Calculated properties

| Compound | Space group | Case | Theory | Remark | Substitution energy E_sub [eV] |
|---|---|---|---|---|---|
| H3Sn2PCO3Cl2 | P-1 | As on the P site, 1 in 4 | r2SCAN+rVV10 | doubtful: it includes the strain energy of another functional's geometry | 3.49 |
| SbSnPS6 | R3 | Cd on the Sb site, 1 in 4 | PET-OMat-S (machine-learned potential) | - | -0.32 |
| 1T-PdTe2 | - | Ag on the Pd site, 1 in 9 | DFT-PBEsol | - | 1.13 |
| Ta4W3 | R-3m | Hf substituting for Ta (next to 4 Ta and 4 W), 1 in 16 | hybrid DFT (HSE06) | - | 0.80 |
| ScOF | Fddd | Mg substituting for Sc, 1 in 8 | MACE-MPA-0 (machine-learned potential) | - | 2.49 |
| Ti3Hf3GeSi2 | P31m | Zr on the Hf site, 1 in 9 | PET-MAD-S 1.6 (machine-learned potential) | - | -0.18 |
| Ga3InPAs3 | P1 | Be on the Ga site (next to 3 As and 1 P), 1 in 12 | DFT-PBEsol | - | 0.63 |
| SnTi3 | Pm-3m | Fe on the Ti site, 1 in 24 | DFT-PBEsol | - | 0.60 |